DFT results

amorphous InGaZnO4 with 6.9 OH/nm², band of the bend of OH bonded to Ga and Hf (the higher in wavenumber of 2 such; one mode per cell) at the reacting site after the step O-HfCl3* + H2O → O-HfCl2(OH)* + HCl (earlier: HfCl4 binds at O-H and loses Cl as HCl), in-plane cell area of 1.2 nm² / r2SCAN+rVV10 (remark: such values missed their lab check in r2SCAN+rVV10; one small patch, and a learned potential made the glass; other bonds also changed, which the equation doesn't show; the product may have lower forms) / harmonic wavenumber: 972 cm-1
(0001) face of hexagonal-phase La2O3 after hydroxylation, with OH at an areal density of 10.0 nm⁻², C atom (in C6H17HfN2O; bonded to 2 H, N and C; one of 2 alike) of the adsorbed product of the step O-Hf(NEtMe)3* + H2O → O-Hf(NEtMe)2(OH)* + HNEtMe (earlier: Hf(NEtMe)4 binds at O-H and loses NEtMe as HNEtMe), θ = 0.83 nm⁻² / r2SCAN on r2SCAN+rVV10 geometries (remark: one of several forms of this termination; the surface is metastable, as it has a lower form; the product may have lower forms) / Bader charge of C (ground state): 0.43 e